Computed values

low-cristobalite SiO2(101) with 4.9 single silanol groups per square nanometre, reaction O-MoOCl3* + H2O → O-MoCl3(OH)2* (addition across a double bond; following O-H* + MoOCl4 → O-MoOCl3* + HCl; the grafted Mo is bonded to one O of the surface), 1.63 nm² surface cell
functional: transition-state theory on HSE06-D3(BJ)//r2SCAN+rVV10
remark: not checked against measurements; a higher saddle may lie on the way
log10 of the surface reaction rate constant in s⁻¹, starting from the adsorbed state, at 300 °C: -3.1
log10 of the surface reaction rate constant in s⁻¹, starting from the adsorbed state, at 400 °C: -0.8

bare (110) face of molybdenum, reaction WF6 → WF5* + F*, 1.12 nm² supercell
functional: r2SCAN+rVV10
remark: not checked against measurements
ΔE_r for forming the adsorbed products from the non-interacting reactants: -3.06 eV

Hg3Sr [#194], DFT-r2SCAN optimised crystal structure
functional: r2SCAN + Boltzmann transport with a constant mean free path
remark: this method missed its lab check; a component's sign depends on the scattering that is assumed
ordinary R_H at 295 K (H ∥ a, low-field limit, negative if electron-like): -3.36 ×10⁻¹⁰ m³/C
ordinary weak-field Hall coefficient at 295 K with the field along the c axis (negative for electron-like carriers): 1.79 ×10⁻¹⁰ m³/C
ordinary Hall coefficient R_0 in the weak-field limit at 295 K, averaged over directions (negative for electron-like carriers): -1.64 ×10⁻¹⁰ m³/C

layer of C adatoms on the (0001) surface of Ti5Si3 with mixed Si-Ti termination, surface cell area 1.44 nm²
functional: rev-vdW-DF2
remark: the surface itself rearranges
work function at a coverage of 4.9 per nm²: 4.67 eV
average Bader charge per adsorbate at a coverage of 4.9 nm⁻²: -2.12 e
work function at a coverage of 6.3 per nm²: 4.70 eV
average Bader charge per adsorbate at a coverage of 6.3 nm⁻²: -2.15 e
work function at a coverage of 10.4 per nm²: 4.78 eV
average Bader charge per adsorbate at a coverage of 10.4 nm⁻²: -2.11 e

aluminum (Al) [#225], interstitial hydrogen
functional: PBEsol
remark: not checked against measurements
formation energy relative to the most stable H site: 0.00 eV

an isolated pair of neutral Kr and Bi atoms, lowest electronic state found, spin-unrestricted
functional: scalar-relativistic r2SCAN
net number of unpaired electrons at 0.35 Å: 3
net number of unpaired electrons at 0.4 Å: 1
net number of unpaired electrons at 0.45 Å: 5
net number of unpaired electrons at 0.5 Å: 5
net number of unpaired electrons at 0.6 Å: 5
net number of unpaired electrons at 0.7 Å: 1

interstitial O at the WSi2(110)/TaN(0001) coincidence interface (tetragonal WSi2, Ta-terminated WC-type TaN), 0.71 nm² of interface per solute atom, surface cell ratio 4:9, relative rotation 0.2°, residual TaN strain 3.1% / 2.3%
functional: RPBE
remark: the same calculation in r2SCAN missed its lab check; an idealized interface, with no sites tried inside the TaN; the conductor would break within itself first
solute-induced change in the work of separation per solute atom in the Rice-Wang model, solute on the WSi2 side after fracture (negative = embrittling): -0.75 eV

a shorted capacitor of tetragonal (P4mm) PbTiO3 (001) between SrO-ended SrRuO3(001) electrodes, 17 cation planes thick, ending in TiO2, cubic perovskite SrRuO3 strained to fit the film, abrupt single-domain model, with Zr in place of all the outermost cations at its top interface, polarized away from the top interface, planes counted from the interface that the polarization points away from
functional: r2SCAN+rVV10
remark: not checked against measurements
layer-resolved out-of-plane cation–anion polar shift (cation layer 1): 0.50 Å
layer-resolved out-of-plane cation–anion polar shift (cation layer 2): 0.32 Å
layer-resolved out-of-plane cation–anion polar shift (cation layer 3): 0.22 Å
layer-resolved out-of-plane cation–anion polar shift (cation layer 4): 0.32 Å
layer-resolved out-of-plane cation–anion polar shift (cation layer 5): 0.24 Å
layer-resolved out-of-plane cation–anion polar shift (cation layer 6): 0.31 Å

reaction Ti(N(CH3)2)3(Cp)* → Ti(cyclo[CCHCHCHCH])(N(CH3)2)3* + H* on N/Ti-terminated TiN(100)
functional: r2SCAN+rVV10//rev-vdW-DF2
remark: the same calculation in rev-vdW-DF2 missed its lab check
activation barrier relative to the adsorbed reactant: 0.60 eV
energy of the activated complex relative to the reactant in the gas phase: -0.53 eV

the reaction MoCl4* + SiCl3* → MoCl3* + SiCl4* on Si-terminated Mo3Si(110)
functional: r2SCAN+rVV10//rev-vdW-DF2
remark: the same calculation in rev-vdW-DF2 missed its lab check; further bonds break past the saddle
ΔE‡ from the separately adsorbed reactants: 1.20 eV

one Ta atom on a freestanding ML h-BN membrane with a tetra-vacancy (B site and its three nearest-neighbour sites empty)
functional: RPBE on r2SCAN+rVV10 geometries
remark: the same calculation in r2SCAN+rVV10 missed its lab check
adsorption energy at the most stable site, relative to the isolated atom (positive = bound): 3.38 eV
energy at the penetration transition state, referenced to the free atom: -3.34 eV
energy change from an adatom on the pristine sheet to the most stable site: -3.28 eV
relative energy of the pass-through transition state (zero: adatom on pristine sheet): -3.25 eV

low-density non-crystalline InGaZnO4 (mass density 5.24 g/cm³), 96 O atoms, defect-free quenched configuration #3
functional: r2SCAN
remark: not checked against measurements; a learned potential made the glass
site-averaged O 1s binding energy shift ΔE_B without final-state effects for the 12 atoms with a first coordination shell of 2 Ga and 1 Zn, relative to the overall O average: 0.11 eV
site-averaged O 1s binding energy shift ΔE_B without final-state effects for the 4 atoms with a first coordination shell of 1 Ga and 2 Zn, relative to the overall O average: -0.12 eV
site-averaged O 1s binding energy shift ΔE_B without final-state effects for the 8 atoms with a first coordination shell of 2 In and 1 Ga, relative to the overall O average: -0.07 eV
avg. O 1s ΔBE vs. overall mean (initial state, 5 sites bonded to 2 In + 1 Ga + 1 Zn): 0.31 eV
site-averaged O 1s binding energy shift ΔE_B without final-state effects for the 7 atoms with a first coordination shell of 2 In and 1 Zn, relative to the overall O average: -0.50 eV
site-averaged O 1s binding energy shift ΔE_B without final-state effects for the 6 atoms with a first coordination shell of 2 In and 2 Zn, relative to the overall O average: 0.22 eV